{"formula": "Ca3Ni2Si7", "sg": "Cmmm", "xc": "r2SCAN", "DOS(E_F) [per eV per atom]": 0.44}
{"formula": "tetragonal Sc2Ni9Sn", "sg": "P4/mmm", "xc": "r2SCAN", "DOS(E_F) [per eV per atom]": 0.72}
{"formula": "monoclinic Pd8Sb2Te", "sg": "C2/m", "xc": "r2SCAN", "DOS(E_F) [per eV per atom]": 0.38}
{"formula": "tetragonal MgPt7Sb2P2", "sg": "I4/mmm", "xc": "r2SCAN", "DOS(E_F) [per eV per atom]": 0.45}
{"formula": "rhombohedral HfZrN2", "sg": "R-3m", "xc": "r2SCAN", "DOS(E_F) [per eV per atom]": 0.31}
{"formula": "rhombohedral Sc8C3N", "sg": "R-3m", "xc": "r2SCAN", "DOS(E_F) [per eV per atom]": 0.41}
{"formula": "Ti2Ni2RhPtAl2", "sg": "P-4m2", "xc": "r2SCAN", "DOS(E_F) [per eV per atom]": 0.36}
{"formula": "tetragonal Ba2MgPt4Sb3", "sg": "P-4m2", "xc": "r2SCAN", "DOS(E_F) [per eV per atom]": 0.44}
{"formula": "tetragonal Y5SiS4", "sg": "I4/m", "xc": "r2SCAN", "DOS(E_F) [per eV per atom]": 0.34}
{"formula": "tetragonal Y2Ni4GaSn3", "sg": "P-4m2", "xc": "r2SCAN", "DOS(E_F) [per eV per atom]": 0.59}
{"formula": "monoclinic Y4Ta2Si3C3", "sg": "C2/c", "xc": "r2SCAN", "DOS(E_F) [per eV per atom]": 0.38}
{"formula": "BaRhIrAs2", "sg": "I-4m2", "xc": "r2SCAN", "DOS(E_F) [per eV per atom]": 0.53}